| Formula | Case | Method | Remark | Result |
|---|---|---|---|---|
| bare Cu(111) | reaction HfCp(NMe2)3 → C11H22HfN3* + H* (by C-H scission; HfCp(NMe2)3 = (cyclopentadienyl)tris(dimethylamido)hafnium) at a full inhibitor layer of 1-hexyne (bound by BuCCH → C6H9* + ½ H2; 6.1 per nm²), 1.48 nm² cell, gas at 10 Pa | transition-state theory on r2SCAN+rVV10 | not checked against measurements; a surface atom is drawn up, over an unknown barrier; from a constrained structure, not a true saddle; the final products' energy is unknown; with estimated vibrations | log10(r_net / s⁻¹) per site at 150 °C, competing reactions neglected -53.3; log10(r_net / s⁻¹) per site at 250 °C, competing reactions neglected -43.6; log10(r_net / s⁻¹) per site at 350 °C, competing reactions neglected -37.0 |
| a-SiO2 with a surface OH coverage of 4.1 per nm² | reaction O-H* + Ru(EtCp)2 → O-Ru(EtCp)* + EtCpH (Ru(EtCp)2 = bis(ethylcyclopentadienyl)ruthenium) at a full inhibitor layer of (3-aminopropyl)triethoxysilane (bound by APTES + H* → SiC7H18NO2* + C2H6O; 1.4 per nm²), supercell area 1.45 nm², p_gas = 10 Pa | transition-state theory on r2SCAN+rVV10 | not checked against measurements; an unconfirmed saddle; one patch of a glass that a learned potential made; the separated products may be too high; the slab has a lower form; with estimated vibrations | log10(r_net / s⁻¹) per site at 150 °C, competing reactions neglected -26.1; log10(r_net / s⁻¹) per site at 250 °C, competing reactions neglected -21.7; log10(r_net / s⁻¹) per site at 350 °C, competing reactions neglected -18.7 |
| H/O/TiN(111) with a full O layer on the next-layer N sites and an H:O ratio of 1:3, H sitting on O | reaction H2 → H* + H*, supercell area 0.93 nm², p_gas = 10 Pa | transition-state theory on r2SCAN+rVV10 | this method missed its lab check on barriers; the product can fall back, so it assumes a further step that takes 1 s; with estimated vibrations | log10(r_net / s⁻¹) per site at 150 °C, competing reactions neglected -29.0; log10(r_net / s⁻¹) per site at 250 °C, competing reactions neglected -23.0; log10(r_net / s⁻¹) per site at 350 °C, competing reactions neglected -20.8; log10(r_net / s⁻¹) per site at 450 °C, competing reactions neglected -19.4 |
| a-Al2O3 with a surface OH coverage of 7.2 per nm² | reaction OH* + OctSH → C8H17S* + H2O (OctSH = 1-octanethiol), supercell area 2.22 nm², p_gas = 10 Pa | transition-state theory on ωB97M-V//r2SCAN+rVV10 | r2SCAN+rVV10 missed its lab check on sticking probabilities; a lower path may exist; one patch of a glass that a learned potential made; the slab has a lower form | log10(r_net / s⁻¹) per site at 150 °C, competing reactions neglected -2.3; log10(r_net / s⁻¹) per site at 250 °C, competing reactions neglected -2.3; log10(r_net / s⁻¹) per site at 350 °C, competing reactions neglected -2.4; log10(r_net / s⁻¹) per site at 450 °C, competing reactions neglected -2.5 |
| amorphous HfO2 with 6.7 OH per nm², carrying the product of Ru(dmbd)(CO)3 → Ru(dmbd)(CO)2* + CO | reaction Ru(dmbd)(CO)2* + H2 → RuH(CO)2(dmbd·H)* (and then RuC8H12O2 leaves to the gas), 1.19 nm² cell, gas at 10 Pa | transition-state theory on optB88-vdW//r2SCAN+rVV10 | not checked against measurements; an upper limit; one patch of a glass that a learned potential made; the precursor's own reaction is doubtful; the saddle may be that of another motion | log10(r_net / s⁻¹) per site at 150 °C, competing reactions neglected -3.0; log10(r_net / s⁻¹) per site at 250 °C, competing reactions neglected -1.4; log10(r_net / s⁻¹) per site at 350 °C, competing reactions neglected -0.2; log10(r_net / s⁻¹) per site at 450 °C, competing reactions neglected 0.6 |
| bare Ru(0001) | reaction HfCp(NMe2)3 → Hf(C5H5)(NMe2)2* + NMe2* (HfCp(NMe2)3 = (cyclopentadienyl)tris(dimethylamido)hafnium) at a full inhibitor layer of butylamine (bound by BuNH2 → C4H10N* + ½ H2; 2.5 per nm²), 1.57 nm² cell, gas at 10 Pa | transition-state theory on rev-vdW-DF2//r2SCAN+rVV10 | not checked against measurements; an unconfirmed saddle; the inhibitors move aside, over an unknown barrier; the product can fall back, so it assumes a further step that takes 1 s; with estimated vibrations | log10(r_net / s⁻¹) per site at 150 °C, competing reactions neglected -26.2; log10(r_net / s⁻¹) per site at 250 °C, competing reactions neglected -22.9; log10(r_net / s⁻¹) per site at 350 °C, competing reactions neglected -22.2 |
| clean (110) surface of tungsten | reaction Mo(cht)(CO)3 → C10H7MoO3* + H* (by C-H scission; Mo(cht)(CO)3 = tricarbonyl(cycloheptatriene)molybdenum) at a full inhibitor layer of aniline (bound by aniline → C6H6N* + ½ H2; 2.0 per nm²), supercell area 1.48 nm², p_gas = 10 Pa | transition-state theory on r2SCAN+rVV10 | not checked against measurements; assumes that the H is carried off; with estimated vibrations | log10(r_net / s⁻¹) per site at 150 °C, competing reactions neglected 4.2; log10(r_net / s⁻¹) per site at 250 °C, competing reactions neglected 4.1; log10(r_net / s⁻¹) per site at 350 °C, competing reactions neglected 4.1 |
| amorphous Si3N4 with 4.3 NH2 and 4.3 NH per nm² | reaction N-H* + RuCpEt(CO)2 → N-RuEt(CO)2* + CpH (RuCpEt(CO)2 = dicarbonyl(cyclopentadienyl)(ethyl)ruthenium) at a full inhibitor layer of acetic acid (bound by AcOH + NH2* → C2H3O2* + NH3; 4.3 per nm²), 1.16 nm² cell, gas at 10 Pa | transition-state theory on ωB97M-V//r2SCAN+rVV10 | not checked against measurements; its edge-sharing tetrahedra may be unusually reactive; one patch of a glass that a learned potential made; the slab has a lower form; with estimated vibrations | log10(r_net / s⁻¹) per site at 150 °C, competing reactions neglected -28.5; log10(r_net / s⁻¹) per site at 250 °C, competing reactions neglected -23.4; log10(r_net / s⁻¹) per site at 350 °C, competing reactions neglected -19.9 |
| bare Mo(110) | reaction [C5H7O2]* + Mo(PhEt)2 → [C5H7O2]Mo(PhEt)* + PhEt (Mo(PhEt)2 = bis(ethylbenzene)molybdenum) at a full inhibitor layer of acetylacetone (enol) (bound by Hacac → C5H7O2* + ½ H2; 3.3 per nm²), 1.54 nm² cell, gas at 10 Pa | transition-state theory on r2SCAN+rVV10 | not checked against measurements; from a constrained structure, not a true saddle; the true top may be higher; with estimated vibrations | log10(r_net / s⁻¹) per site at 150 °C, competing reactions neglected -17.7; log10(r_net / s⁻¹) per site at 250 °C, competing reactions neglected -14.1; log10(r_net / s⁻¹) per site at 350 °C, competing reactions neglected -11.6 |
| a-TiO2 with a surface OH coverage of 4.1 per nm² | reaction C5H7O2* + H* → Hacac at a full inhibitor layer of acetylacetone (enol) (bound by Hacac + OH* → C5H7O2* + H2O; 2.0 per nm²), 1.46 nm² of surface per supercell | transition-state theory on rev-vdW-DF2//r2SCAN+rVV10 | r2SCAN+rVV10 missed its lab check on layers' densities and losses; a higher saddle may lie on the way; one patch of a glass that a learned potential made; the loss may only thin the layer | log10(r_net / s⁻¹) per site at 150 °C, competing reactions neglected 1.6; log10(r_net / s⁻¹) per site at 250 °C, competing reactions neglected 4.8; log10(r_net / s⁻¹) per site at 350 °C, competing reactions neglected 7.0; log10(r_net / s⁻¹) per site at 450 °C, competing reactions neglected 8.5 |